Simulation summary

- NaSr2Pb2B3N6 (space group Fmmm): DFT-r2SCAN formation energy -0.72 eV atom⁻¹
- zirconium copper arsenide Zr₄CuAs (space group #124): r2SCAN+SOC (remark: doubtful: it includes the strain energy of another functional's geometry) formation energy -0.56 eV atom⁻¹